First-principles data

| Formula | Case | Theory | Remark | Result |
|---|---|---|---|---|
| interstitial O near the interface of orthorhombic Hf0.5Zr0.5O2(100) on amorphous SiO2 | 0.5 Å into the amorphous SiO2 from interface 2, bonded to 1 O + 1 Zr at charge 0, bonded to 1 Hf + 1 Si + 1 Zr at charge -2 | DFT-HSE06 | one site in one model; a metastable level; the defect moves or rebonds away from this site; this method missed its lab check; includes rebonding | vertical -1→-2 CTL above the VBM of o-Hf₀.₅Zr₀.₅O₂ 3.86 eV; Franck-Condon shift in the final state of the -1 → -2 charge transition 2.25 eV; vertical -2→-1 CTL above the VBM of o-Hf₀.₅Zr₀.₅O₂ 0.16 eV; Franck-Condon shift in the final state of the -2 → -1 charge transition 1.46 eV; offset ΔQ of the potential energy minima in the configuration coordinate diagram, -1/-2 6.2 amu^½ Å |
| H interstitial (H_i) near the interface, o-Hf₀.₅Zr₀.₅O₂(100) on a-Al₂O₃ | site in a-Al₂O₃ at 0.1 Å from interface no. 1, bound to 1 O in the +1 state and to 2 Al in the -1 state | DFT-HSE06 | one site in one model; a metastable level; the H stays a proton, with its electrons on the stack's own atoms; its depth differs with its charge; this method missed its lab check; includes rebonding | vertical -1→0 CTL above the VBM of o-Hf₀.₅Zr₀.₅O₂ 0.46 eV; Franck-Condon shift in the final state of the -1 → 0 charge transition 2.53 eV; offset ΔQ of the potential energy minima in the configuration coordinate diagram, 0/-1 8.3 amu^½ Å |